Computed values

Formula & Case & Functional & Remark & Isotropic part of the ⁷⁵As hyperfine interaction [MHz] & ⁷⁵As anisotropic hyperfine constant b (A∥ = a + 2b) [MHz] \\
\hline
gallium(III) arsenide & vanadium-for-Ga substitution, charge -1, spin 3/2, about C3v symmetry, nucleus: As with 4 Ga at 2.44 to 2.45 Å, 6.31 Å from the atom with the most spin, mean of 3 alike & HSE06 & the isotropic part lacks core polarization; in a test radical the isotropic part was over 25% off the all-electron value & 14.2 & 0.92 \\
gallium(III) nitride & As–Mn complex (As$_{\mathrm{N}}$–Mn$_{\mathrm{Ga}}$), charge 0, spin 2, about C3v symmetry, nucleus: As with 3 Ga at 2.30 Å and 1 Mn at 2.31 Å, part of the defect, 2.31 Å from the atom with the most spin & DD-PBE0 on HSE06 geometries & the isotropic part lacks core polarization & -49.7 & -18.4 \\